First-principles data

Ti5Si3 in P63/mcm, Mn5Si3-type structure, in tension along [2-1-10], other stresses relaxed; PBEsol (remark: the same calculation in r2SCAN missed its lab check); ideal strength in tension (first peak of the true stress vs. strain curve) 28.7 GPa
BaSnO3 in Pm-3m, cubic perovskite phase, loaded in tension along [111] under uniaxial-stress conditions; r2SCAN (remark: this method missed its lab check; in r2SCAN an instability sets in before the peak); ideal strength in tension (first peak of the true stress vs. strain curve) 38.9 GPa; theoretical strength as a fraction of the modulus of elasticity E 0.152
Ge3N4 in P63/m, isostructural with β-Si3N4, [10-10] tensile strain under uniaxial stress conditions; HSE06 on r2SCAN geometries (remark: the same calculation in r2SCAN missed its lab check); ideal strength in tension, estimated at the strain where the r2SCAN stress peaks 47.4 GPa
Sb2Te3 in R-3m, tetradymite structure, uniaxial tension along [0001], other stresses relaxed; rev-vdW-DF2 (remark: the same calculation in r2SCAN+rVV10 missed its lab check); ideal strength in tension (first peak of the true stress vs. strain curve) 1.26 GPa